Computed values

Compound	System	Functional	Remark	Result
the reaction SiH2I2* → SiHI2* + H* on Si-terminated CoSi2(111) precovered with 6.3 I per nm²	1.12 nm² cell	harmonic transition-state theory on optB88-vdW//rev-vdW-DF2	the same calculation in rev-vdW-DF2 missed its lab check on clean surfaces' barriers; the layer rearranges into a lower form than its reference; the layer has a lower arrangement that the search missed	log10 of the backward rate constant in s⁻¹ (300 °C, per site at unit coverages) 6.0
reaction NH3* + F* → NH2* + HF* on Ru(0001) precovered with 11.8 F per nm²	cell cross-section 1.02 nm^2	harmonic transition-state theory on RPBE//rev-vdW-DF2	an adsorbed state may be short-lived	log10 of the backward rate constant in s⁻¹ (300 °C, per site at unit coverages) 6.8
reaction Ir(C2H4)2(Cp)* → Ir(cyclo[CCHCHCHCH])(C2H4)2* + H* on Ir(111)	-	harmonic transition-state theory on RPBE//rev-vdW-DF2	an adsorbate's ring lies on the surface, and has nearly left its metal; the barrier may be too low, as DFT didn't follow the whole path; no saddle, as the path falls straight to the products	log10 of the backward rate constant in s⁻¹ (300 °C, per site at unit coverages) -3.4
reaction SiH2Cl2* → SiH2Cl* + Cl* on Si-terminated Mo3Si(110) precovered with 3.0 CO per nm²	cell cross-section 1.35 nm^2	harmonic transition-state theory on optB88-vdW//rev-vdW-DF2	the same calculation in rev-vdW-DF2 missed its lab check on clean surfaces' barriers	log10 of the backward rate constant in s⁻¹ (300 °C, per site at unit coverages) 8.5; log10 of the reaction probability per collision from the gas (300 °C, if the layer doesn't block it) 0.0
TiSi2(131) surface step SiFI(ad) → SiI(ad) + F(ad) (Strukturbericht C54, Si/Ti-terminated, cell edges a < b < c)	-	harmonic transition-state theory on rev-vdW-DF2	this method missed its lab check on barriers	log10 of the backward rate constant in s⁻¹ (300 °C, per site at unit coverages) 5.8
the reaction RhO(EtCp)* → RhO* + (EtCp)* on Rh(100)	-	harmonic transition-state theory on rev-vdW-DF2	this method missed its lab check on barriers; further bonds break past the saddle	log10 of the backward rate constant in s⁻¹ (300 °C, per site at unit coverages) 5.4
surface reaction SiH3CH3* → CH3* + SiH3* over Si-terminated tetragonal MoSi2(112) pre-covered by 6.5 Br atoms per square nanometre	cell cross-section 1.24 nm^2	harmonic transition-state theory on optB88-vdW//rev-vdW-DF2	the same calculation in rev-vdW-DF2 missed its lab check on clean surfaces' barriers; the surface itself rearranges; the layer rearranges into a higher form than its reference, and a lower one may exist; the layer has a lower arrangement that the search missed	log10 of the backward rate constant in s⁻¹ (300 °C, per site at unit coverages) -11.4
N2H4* dissociation to NH2NH* + H* on (CH3)3CN/Mo(321) with 3.0 (CH3)3CN species/nm²	cell cross-section 1.67 nm^2	harmonic transition-state theory on RPBE//rev-vdW-DF2	the layer rearranges into a lower form than its reference; the layer has a lower arrangement that the search missed; the search may have missed a lower arrangement of the layer	log10 of the backward rate constant in s⁻¹ (300 °C, per site at unit coverages) 0.4
H elimination from adsorbed cyclo[C(CH3)(NCH3)N(CH3)SiH2] to cyclo[C(CH3)(NCH3)N(CH3)SiH]* and H* on the NiSi(010) surface terminated by both Ni and Si (axes b < a < c)	-	harmonic transition-state theory on optB88-vdW//rev-vdW-DF2	the same calculation in rev-vdW-DF2 missed its lab check on barriers; no saddle, as the path falls straight to the products	log10 of the backward rate constant in s⁻¹ (300 °C, per site at unit coverages) 7.6
reaction SiHCl3* → SiHCl2* + Cl* on Ru/Si-terminated CsCl-type RuSi(110) precovered with 7.2 Cl per nm²	cell cross-section 0.97 nm^2	harmonic transition-state theory on optB88-vdW//rev-vdW-DF2	the same calculation in rev-vdW-DF2 missed its lab check on clean surfaces' barriers; the layer rearranges into a higher form than its reference, and a lower one may exist; an adsorbed state may be short-lived; the surface itself rearranges; DFT didn't follow the whole path	log10 of the backward rate constant in s⁻¹ (300 °C, per site at unit coverages) 2.0
AlH(CH3)2Cl(ads) → AlH(CH3)Cl(ads) + CH3(ads) on Al/Cu-terminated θ CuAl2(101)	-	harmonic transition-state theory on r2SCAN+rVV10//rev-vdW-DF2	the same calculation in rev-vdW-DF2 missed its lab check on barriers; the barrier may be far too high, as the path may not begin at the reactant's lowest pose	log10 of the backward rate constant in s⁻¹ (300 °C, per site at unit coverages) 3.5
MoN(PF3)3* → Mo(PF3)3* + N* on the Mo/N-terminated β-Mo2N(001) surface	-	harmonic transition-state theory on RPBE//rev-vdW-DF2	-	log10 of the backward rate constant in s⁻¹ (300 °C, per site at unit coverages) 7.2